Li replacing Pd (next to 4 Hf and 8 Pd) in Pd6MnHf (P4/mmm) (1 in 24) was studied in DFT (r2SCAN), where its electronic DOS in a window of about ±0.4 eV centered on the Fermi energy equals 0.550 states/eV per atom, its spin polarization around the Fermi energy equals 2.57 %, its total magnetization of the cell equals 18.12 μB and its largest atomic spin magnetic moment equals 4.349 μB.
Within DFT (PBEsol), AlGaRhRuTa2 (Amm2) (remark: doubtful: it relaxed to a cell whose proportions differ from the given one's by over 8%) is found to have a volume per atom of 14.9 A^3/atom.
Co substituting for Cu (site 3 of 4) in AgCu4 (P4/nmm) (12.5% Co) was studied in DFT (PBEsol), where its electronic DOS in a window of about ±0.4 eV centered on the Fermi energy equals 0.494 states/eV per atom, its spin polarization around the Fermi energy equals -39.24 %, its total magnetization of the cell equals 1.562 μB and its largest atomic spin magnetic moment equals 1.668 μB.
Within r²SCAN+rVV10, Ga replacing Fe (site 5 of 7) in NiPt2Co2Fe11 (Pmm2) (1 in 22) is found to have an electronic DOS in a window of about ±0.4 eV centered on the Fermi energy of 0.601 states/eV per atom, a spin polarization around the Fermi energy of -53.00 %, a total magnetization of the cell of 72.11 μB and a largest atomic spin magnetic moment of 3.155 μB.